Computed values

- a free-standing (110) film of 8 cation layers cut from polar orthorhombic (Pca21) ZrO2, polar axis c, with 1 × (O replaced by 2 F) on each face per 37 Å² cell: r2SCAN+rVV10 (remark: not checked against measurements) mean cation–anion bond length in cation layer 1 (numbered from the surface, average of the two faces) 2.087 Å, mean cation–anion bond length in cation layer 2 (numbered from the surface, average of the two faces) 2.137 Å, mean cation–anion bond length in cation layer 3 (numbered from the surface, average of the two faces) 2.143 Å, mean cation–anion bond length in cation layer 4 (numbered from the surface, average of the two faces) 2.145 Å